Relaxed structures from a DFT study of Si on In's site next to Zn on In's site in In2O3 (Ia-3)

They can include metastable forms, forms that only their symmetry keeps from distorting, and reference structures, such as a clean host or a free molecule. Many lattices were held, and may come from another functional. Learned potentials proposed many of the starting structures, and made any amorphous part.

A supercell with the defect (30 In, 48 O, 1 Si and 1 Zn atoms), relaxed in r2SCAN:
80
Lattice="0 10.157 0 0 0 -10.157 -10.157 0 0" pbc="T T T"
In -7.611 7.969 -10.154
In -7.637 2.88 -10.141
In -5.055 5.066 -10.146
In -2.494 7.293 -10.131
In -5.072 10.141 -10.145
O -6.506 1.341 -9.19
O -3.615 3.756 -9.181
O -1.422 8.869 -9.174
O -8.683 6.431 -9.149
O -0.984 1.511 -8.886
O -3.736 0.993 -8.755
O -9.223 3.688 -8.844
O -4.093 6.504 -8.845
O -6.038 8.725 -8.807
O -6.411 4.104 -8.721
O -1.325 6.039 -8.698
O -8.822 9.194 -8.729
In -5.065 2.542 -7.945
In -0.003 7.624 -7.926
In -7.963 5.077 -7.591
In -2.862 5.126 -7.566
In -2.211 10.148 -7.621
In -7.275 10.153 -7.614
In -10.156 2.538 -7.276
In -5.053 7.634 -7.248
O -8.828 0.955 -6.514
O -1.332 4.12 -6.504
O -6.4 6.052 -6.493
O -3.771 9.221 -6.522
O -6.043 1.434 -6.42
O -4.095 3.679 -6.362
O -9.239 6.454 -6.364
O -1.02 8.684 -6.402
O -1.424 1.3 -6.098
O -8.703 3.723 -6.048
O -3.589 6.479 -5.986
O -6.532 8.814 -6.036
In -7.616 2.179 -5.078
In -2.499 2.845 -5.094
In -5.017 5.137 -5.051
In -7.647 7.258 -5.082
Zn -2.636 8.074 -5.133
In -0.026 10.08 -5.094
In -5.079 10.154 -5.085
In -0.039 5.01 -4.99
O -3.66 1.382 -4.109
O -6.416 3.743 -4.106
O -8.774 8.747 -4.094
O -0.837 3.38 -3.937
O -9.155 1.326 -3.756
O -4.129 8.758 -3.756
O -6.414 0.969 -3.65
O -6.058 6.494 -3.725
O -1.393 9.04 -3.686
O -8.855 6.024 -3.629
O -1.623 5.978 -3.572
O -3.569 4.17 -3.469
In -5.075 2.518 -2.868
In -0.072 7.565 -2.827
In -7.961 10.123 -2.553
In -2.872 10.118 -2.579
Si -2.482 5.039 -2.507
In -7.27 5.073 -2.535
In -10.149 2.533 -2.28
In -5.054 7.636 -2.232
O -3.559 5.943 -1.563
O -1.356 1.044 -1.46
O -4.113 1.388 -1.352
O -1.722 4.008 -1.39
O -8.865 4.109 -1.431
O -6.407 9.182 -1.423
O -6.049 3.657 -1.331
O -9.168 8.77 -1.343
O -0.839 6.697 -1.115
O -8.749 1.373 -0.988
O -6.418 6.42 -0.972
O -3.652 8.764 -0.974
In -2.566 2.237 -0.064
In -10.153 0.026 -0.003
In -10.145 5.148 -0.026

A supercell with the defect (30 In, 48 O, 1 Si and 1 Zn atoms), relaxed in HSE06:
80
Lattice="0 10.157 0 0 0 -10.157 -10.157 0 0" pbc="T T T"
In -7.611 7.97 -10.155
In -7.639 2.879 -10.141
In -5.055 5.064 -10.143
In -2.489 7.295 -10.132
In -5.078 10.141 -10.148
O -6.511 1.34 -9.185
O -3.614 3.754 -9.178
O -1.426 8.873 -9.167
O -8.673 6.434 -9.142
O -0.992 1.511 -8.887
O -3.744 0.997 -8.758
O -9.217 3.695 -8.844
O -4.084 6.502 -8.848
O -6.046 8.727 -8.811
O -6.408 4.097 -8.72
O -1.319 6.047 -8.693
O -8.827 9.188 -8.728
In -5.066 2.542 -7.943
In -0.003 7.623 -7.919
In -7.958 5.077 -7.59
In -2.855 5.124 -7.567
In -7.283 10.154 -7.616
In -2.216 10.151 -7.622
In -0.001 2.539 -7.28
In -5.058 7.635 -7.255
O -8.832 0.963 -6.516
O -1.328 4.114 -6.501
O -6.402 6.062 -6.491
O -3.783 9.223 -6.531
O -6.051 1.435 -6.421
O -4.085 3.681 -6.362
O -9.235 6.447 -6.361
O -1.018 8.692 -6.407
O -1.427 1.299 -6.105
O -8.696 3.72 -6.055
O -3.598 6.474 -6
O -6.538 8.817 -6.045
In -5.086 0.001 -5.088
In -7.616 2.178 -5.078
In -2.494 2.843 -5.091
In -5.021 5.138 -5.057
In -7.651 7.261 -5.081
Zn -2.647 8.082 -5.144
In -0.027 10.08 -5.095
In -0.029 4.996 -4.986
O -3.663 1.386 -4.106
O -6.41 3.744 -4.098
O -8.781 8.744 -4.089
O -0.827 3.365 -3.944
O -9.147 1.319 -3.757
O -4.137 8.773 -3.753
O -6.416 0.976 -3.652
O -6.06 6.493 -3.728
O -1.392 9.04 -3.684
O -8.855 6.027 -3.626
O -1.608 5.962 -3.558
O -3.564 4.169 -3.469
In -5.075 2.518 -2.866
In -0.073 7.566 -2.82
In -7.962 10.124 -2.553
In -2.875 10.119 -2.581
Si -2.479 5.032 -2.502
In -7.268 5.073 -2.535
In -10.148 2.526 -2.282
In -5.056 7.638 -2.236
O -3.555 5.937 -1.56
O -1.36 1.047 -1.459
O -4.112 1.383 -1.353
O -1.719 4.005 -1.39
O -8.866 4.104 -1.43
O -6.409 9.177 -1.423
O -6.054 3.657 -1.329
O -9.161 8.779 -1.339
O -0.829 6.706 -1.102
O -8.755 1.374 -0.99
O -6.41 6.419 -0.979
O -3.655 8.759 -0.981
In -2.572 2.231 -0.062
In -10.155 0.026 0
In -10.132 5.159 -0.022

A supercell with the defect (30 In, 48 O, 1 Si and 1 Zn atoms), relaxed in PBEsol:
80
Lattice="0 10.157 0 0 0 -10.157 -10.157 0 0" pbc="T T T"
In -7.61 7.968 -10.155
In -7.636 2.881 -10.14
In -5.051 5.064 -10.148
In -2.497 7.286 -10.133
In -5.075 10.141 -10.146
O -6.504 1.342 -9.187
O -3.614 3.754 -9.176
O -8.69 6.431 -9.152
O -1.42 8.862 -9.177
O -0.989 1.504 -8.881
O -3.736 0.996 -8.758
O -9.221 3.689 -8.84
O -4.091 6.502 -8.841
O -6.04 8.726 -8.806
O -6.411 4.103 -8.722
O -1.324 6.042 -8.704
O -8.821 9.192 -8.732
In -5.064 2.544 -7.945
In -0.003 7.624 -7.927
In -7.962 5.077 -7.59
In -2.862 5.127 -7.565
In -2.212 10.149 -7.622
In -7.274 10.154 -7.614
In 0.001 2.538 -7.274
In -5.054 7.635 -7.245
O -8.828 0.958 -6.512
O -1.332 4.117 -6.499
O -6.4 6.055 -6.487
O -3.77 9.221 -6.516
O -6.046 1.434 -6.42
O -4.091 3.684 -6.362
O -9.238 6.451 -6.366
O -1.028 8.684 -6.406
O -1.422 1.305 -6.095
O -8.708 3.724 -6.045
O -3.587 6.483 -5.987
O -6.532 8.815 -6.037
In -7.614 2.18 -5.076
In -2.501 2.851 -5.089
In -7.648 7.257 -5.08
Zn -2.639 8.072 -5.134
In -0.029 10.081 -5.099
In -5.081 10.156 -5.082
In -0.04 5.014 -4.991
In -5.011 5.14 -5.046
O -3.662 1.382 -4.106
O -6.412 3.744 -4.102
O -8.78 8.75 -4.092
O -0.866 3.418 -3.901
O -9.161 1.332 -3.758
O -4.126 8.758 -3.756
O -6.059 6.493 -3.725
O -1.398 9.04 -3.701
O -6.417 0.974 -3.649
O -8.853 6.03 -3.629
O -1.622 6.004 -3.607
O -3.562 4.174 -3.469
In -5.069 2.523 -2.867
In -0.077 7.567 -2.836
In -7.966 10.123 -2.553
In -2.873 10.118 -2.58
Si -2.445 5.045 -2.506
In -7.267 5.072 -2.535
In -10.15 2.531 -2.274
In -5.051 7.632 -2.23
O -3.557 5.94 -1.559
O -1.355 1.039 -1.457
O -4.11 1.382 -1.354
O -1.701 3.996 -1.368
O -8.858 4.102 -1.427
O -6.412 9.177 -1.422
O -6.049 3.657 -1.329
O -9.177 8.76 -1.342
O -0.881 6.646 -1.159
O -8.75 1.368 -0.99
O -6.415 6.419 -0.974
O -3.654 8.764 -0.975
In -2.566 2.235 -0.064
In -10.155 0.025 -0.001
In -10.146 5.142 -0.027

A supercell with the defect (30 In, 48 O, 1 Si and 1 Zn atoms), relaxed in RPBE:
80
Lattice="0 10.157 0 0 0 -10.157 -10.157 0 0" pbc="T T T"
In -5.05 5.063 -10.152
In -7.61 7.966 -10.155
In -7.634 2.881 -10.139
In -2.501 7.285 -10.132
In -5.07 10.14 -10.141
O -6.512 1.335 -9.19
O -3.599 3.764 -9.18
O -8.686 6.42 -9.163
O -1.428 8.867 -9.181
O -0.984 1.517 -8.886
O -9.228 3.677 -8.848
O -4.099 6.513 -8.848
O -6.036 8.712 -8.809
O -3.734 0.996 -8.747
O -6.403 4.107 -8.713
O -1.321 6.034 -8.699
O -8.827 9.195 -8.72
In -5.062 2.542 -7.945
In -0.003 7.623 -7.931
In -7.963 5.076 -7.593
In -2.868 5.124 -7.568
In -2.213 10.142 -7.615
In -7.27 10.151 -7.612
In -10.154 2.537 -7.272
In -5.05 7.631 -7.241
O -8.832 0.952 -6.521
O -1.327 4.12 -6.514
O -6.391 6.045 -6.497
O -3.774 9.218 -6.525
O -6.039 1.441 -6.412
O -4.099 3.669 -6.356
O -9.242 6.463 -6.364
O -1.027 8.656 -6.39
O -1.429 1.299 -6.087
O -8.702 3.733 -6.037
O -3.571 6.467 -5.983
O -6.541 8.818 -6.03
In -7.612 2.182 -5.076
In -2.503 2.853 -5.091
In -7.645 7.254 -5.082
Zn -2.613 8.028 -5.101
In -5.074 10.148 -5.081
In -0.026 10.078 -5.099
In -0.052 5.031 -4.998
In -5.005 5.139 -5.038
O -3.65 1.375 -4.108
O -6.423 3.748 -4.107
O -8.763 8.757 -4.094
O -0.877 3.439 -3.894
O -9.165 1.346 -3.764
O -4.116 8.737 -3.76
O -6.059 6.504 -3.728
O -1.38 9.057 -3.678
O -6.409 0.966 -3.639
O -8.865 6.026 -3.619
O -1.666 6.035 -3.635
O -3.57 4.178 -3.462
In -5.068 2.523 -2.869
In -0.071 7.572 -2.836
In -7.963 10.124 -2.552
In -2.87 10.12 -2.577
In -7.27 5.072 -2.535
Si -2.452 5.06 -2.514
In -10.147 2.537 -2.277
In -5.048 7.631 -2.226
O -3.57 5.946 -1.571
O -1.347 1.04 -1.467
O -1.714 4.011 -1.37
O -8.864 4.105 -1.439
O -6.404 9.182 -1.43
O -4.112 1.395 -1.346
O -6.045 3.646 -1.325
O -9.181 8.75 -1.335
O -0.893 6.639 -1.174
O -8.735 1.362 -0.989
O -6.428 6.413 -0.971
O -3.641 8.775 -0.969
In -2.557 2.244 -0.068
In -10.153 0.029 0
In -0.004 5.13 -0.033
